Computed values

Task: estimate the r²SCAN result for Ta [Im-3m] (in biaxial tension in (111), equal strains in the plane, free along its normal) (remark: past the first instability in r2SCAN).
Answer: length of the most stretched Ta–Ta bond at 8% biaxial strain 3.043 Å, length of the most stretched Ta–Ta bond at 10% biaxial strain 3.092 Å, length of the most stretched Ta–Ta bond at 12% biaxial strain 3.142 Å, length of the most stretched Ta–Ta bond at 14% biaxial strain 3.193 Å, length of the most stretched Ta–Ta bond at 16% biaxial strain 3.243 Å and length of the most stretched Ta–Ta bond at 18% biaxial strain 3.294 Å